Simulation summary

Ta2NbN3S3 [P-1]
functional: r²SCAN
r2SCAN-calculated ε_inf: 9.64

strontium thorium nitride SrThN2 [R-3m]
functional: r²SCAN
density ρ: 7.89 g cm⁻³
cohesive energy (E_coh): 5.86 eV/atom

Sc2Se2S [Immm]
functional: perturbation theory for the dielectric response (r²SCAN)
high-frequency dielectric constant ε_∞ used in the polaron model: 8.52

AlNaSi3O8 [P-1]
functional: HSE06
total magnetic moment per atom: 0.00 Bohr magnetons per atom

Mg2OsC6N6 [Immm]
functional: r²SCAN+rVV10
remark: without LO-TO splitting
ω_max(Γ): 2238 cm-1

NaICl4 [P4/mbm]
functional: r²SCAN
calculated electronic band gap: 2.40 eV

zirconium bromide ZrBr [R-3m]
functional: r²SCAN+rVV10
density ρ: 5.66 g cm⁻³
signed distance to the hull of all other phases (positive above): -45 meV per atom
cohesive energy (E_coh): 4.91 eV/atom
N(E_F): 0.16 per eV per atom

cesium platinum telluride Cs2PtTe2 [Immm]
functional: HSE06
calculated minimum direct band gap: 2.34 eV

intermetallic BaSr [Fd-3m]
functional: r²SCAN
volume per atom: 60.3 Å3/atom

intermetallic Ti2OsRh [Fm-3m]
functional: PBEsol with the coupling to phonons
γ: 13.25 mJ/(mol K²)

Li3Sr2Cl7 [C2/m]
functional: PBEsol
remark: without LO-TO splitting
ω_max(Γ): 383 cm-1

potassium silver sulfide KAg3S2 [P-3m1]
functional: r²SCAN
volume per atom: 27.4 Å3/atom

RhSbSe [P213]
functional: r²SCAN+rVV10
total magnetic moment per atom: 0.00 Bohr magnetons per atom

Rb2TeO3 [C2/m]
functional: the Bethe-Salpeter equation (on r²SCAN's bands)
total oscillator strength density of the lowest-lying bright exciton: 0.40 per nm³
energy of the lowest singlet exciton relative to the lowest triplet: 737.8 meV
first bright exciton's oscillator strength in its most strongly absorbed polarisation: 1.2 per nm³
lowest singlet exciton binding energy from the Bethe–Salpeter equation: 1.842 eV
splitting between the lowest singlet and the lowest bright exciton: 0.000 meV

Pb3Te2I2 [C2/m]
functional: r²SCAN+rVV10
E_f: -0.57 eV/atom

lead scandium oxide Pb2Sc2O5 [Pbam]
functional: r²SCAN
volume per atom: 14.8 Å3/atom

phenakite-type BeLi2F4
functional: r²SCAN+rVV10
density ρ: 2.22 g cm⁻³
signed distance to the hull of all other phases (positive above): 9 meV per atom
cohesive energy (E_coh): 4.87 eV/atom

CaMg2Rh [Cmcm]
functional: r²SCAN, from the optical spectrum
plasma frequency of the Drude term: 4.34 eV

PbSnF6 [R-3]
functional: PBEsol
volume per atom: 13.5 Å3/atom

cesium hafnium fluoride Cs2HfF6 [P-3m1], gap: HSE06, wavelength: 589, thickness: 500
functional: r²SCAN with independent particles and HSE06's gap, at long wavelengths
long-wavelength refractive index (IPA): 1.51
independent-particle birefringence Δn in the long-wavelength limit: 0.016

LaPbO2Cl [P4/mmm]
functional: r²SCAN
E_f: -2.49 eV/atom

intermetallic BaTl6 [R-3]
functional: r²SCAN
total magnetic moment per atom: 0.00 Bohr magnetons per atom

NaSiP [R3m]
functional: PBE
conduction-band effective mass: 0.30 m_e

Sr2BaGeBr2 [P-3m1]
functional: r²SCAN+rVV10 with independent particles and HSE06's gap, at long wavelengths
independent-particle birefringence Δn in the long-wavelength limit: 0.114
long-wavelength refractive index (IPA): 2.94

lanthanum rhodium silicide LaRh2Si2 [I4/mmm]
functional: r²SCAN, from the Fermi surface
mean free-carrier plasma frequency ω_pl: 4.06 eV

ottemannite (Sn2S3) [Pnma]
functional: HSE06
calculated minimum direct band gap: 1.53 eV

intermetallic PtPbBi [Fmmm]
functional: r²SCAN+rVV10
total magnetic moment per atom: 0.00 Bohr magnetons per atom

intermetallic BaMgSn3 [I4mm]
functional: r²SCAN
total magnetic moment per atom: 0.00 Bohr magnetons per atom

sodium zinc vanadium oxide NaZnVO4 [I-4]
functional: r²SCAN
E_f: -2.23 eV/atom

Ta2B [I4/mcm]
functional: r²SCAN
lowest zone-center optical phonon frequency: -150 cm-1
highest zone-centre vibrational wavenumber excluding the longitudinal-optical (LO) shift: 570 cm-1

SrPF6Cl [P4/nmm], gap: G0W0, wavelength: 157, thickness: 500
functional: r²SCAN with independent particles and G0W0's gap, at long wavelengths
long-wavelength refractive index (IPA): 1.44
independent-particle birefringence Δn in the long-wavelength limit: 0.014

BeSiS [Pnma]
functional: r²SCAN
clamped-ion dielectric permittivity ε(∞): 7.94
lowest zone-center optical phonon frequency: 107 cm-1
maximum zone-center phonon frequency with LO-TO splitting: 643 cm-1
mean wavenumber of the polar vibrational modes: 421 cm-1